First-principles data

r²SCAN predicts that MgNbIrZn [No. 216] has a mean linear thermal expansion at 300 K in the full quasi-harmonic approximation by r2SCAN of 9.8 10⁻⁶/K and a share of the positive part of the expansion at 300 K that modes with a negative Grüneisen parameter cancel, by r2SCAN of 0.00 %.
r²SCAN predicts that BaW₆O₁₂ [No. 148] has a density of 9.92 g/cm³, an energy above competing phases of 0 meV/atom and a cohesive energy of 6.64 eV/atom.
r²SCAN gives the (111) surface of TaFeAs [F-43m] (no spin) (remark: may be polar) a surface energy of 2.26 J/m2.
r²SCAN gives Y₂S₃ [No. 70] (spin-restricted) a formation energy of -2.39 eV/atom. In the lab, Y2S3 (P21/m) shows a formation enthalpy of -1180 kJ/mol, or -2.446 eV/atom (298 K).
r2SCAN+U gives PbMnTeO6 [P312] a calculated band gap of 1.75 eV.
r2SCAN+rVV10 predicts that Na₃ErI₆ [No. 5] (remark: 4f moments left out) has a magnetic moment of 0.00 μB/atom.
r²SCAN predicts that Ti₁₆Ge₅N₁₂ [No. 187] has a formation energy of -1.56 eV/atom.
r2SCAN+rVV10 predicts that PbGaF₇ [No. 74] has a bulk modulus of 37 GPa.
r²SCAN predicts that Cs₂Pd₉Ge₂Si₂ [No. 189] has a density of 7.37 g/cm³, a cohesive energy of 4.01 eV/atom and a states at Fermi level of 0.285 per eV per atom.
the study of adsorption in BEEF-vdW (on RPBE's structures) gives the (111) surface of BaPd6O8 [Fm-3m] (slab: large) a spread of the adsorption energy of OH over BEEF-vdW's ensemble of 0.19 eV, a spread of the adsorption energy of OOH over BEEF-vdW's ensemble of 0.42 eV and a spread of the adsorption energy of OH less that of OOH over BEEF-vdW's ensemble of 0.24 eV.
r²SCAN gives LaTaO₄ [No. 60] a formation energy of -3.52 eV/atom.
r2SCAN+rVV10 gives HfSnS₃ [No. 62] a volume of 29.2 Å³/atom.
r2SCAN+rVV10 gives the (310) surface of cubic perovskite CsCaH₃ a surface energy of 0.56 J/m2.
HSE06 predicts that Mg₂S₂Cl₃ [No. 5] has a calculated band gap of 3.11 eV.
r²SCAN predicts that NiBe₃ [No. 225] has a volume of 8.3 Å³/atom.
r2SCAN+D4 gives ScSb₄Te₂ [No. 166] a mean surface energy of the equilibrium shape of 0.38 J/m², a share of the equilibrium shape on its main form of face of 53 %, a flatness of the equilibrium shape of 1.6, an elongation of the equilibrium shape of 1, a sphericity of the equilibrium shape of 0.85 and a formation energy of a 5 nm particle of -0.400 eV per atom.
r2SCAN+rVV10 predicts that InGaI₃ [No. 14] has a bulk modulus of 14 GPa.
r2SCAN+rVV10 gives Cs₂RbBi₂Ta₃O₁₂ [No. 8] a shear modulus of 42 GPa and a Young's modulus of 109 GPa.
the study of a defect in HSE06 (with r2SCAN+rVV10's lattice and size correction) predicts that V_Se in ordered Mg₀.₅Cd₀.₅Se [No. 122] has a defect's donor level by HSE06, below the conduction-band bottom of 1.06 eV and a distance of the anion vacancy's deepest level from a band edge, by HSE06 of 1.06 eV.
r2SCAN+rVV10 gives LiIn₅Se₈ [No. 216] a bulk modulus of 55 GPa.
HSE06 gives Yb4Al2Sb2Se3 [R-3m] a calculated least direct gap of 1.54 eV.
r²SCAN gives Ti₃B₂N₂ [No. 166] a density of 5.05 g/cm³, an energy above competing phases of 35 meV/atom, a cohesive energy of 6.70 eV/atom and a states at Fermi level of 0.24 per eV per atom.
r2SCAN+U+rVV10 predicts that CoCr₃Cl₁₂ [No. 3] has a density of 3.05 g/cm³ and an energy above competing phases of 24 meV/atom.
r2SCAN+U+rVV10 predicts that NiV2O6 [C2/c] has a formation energy of -1.98 eV/atom.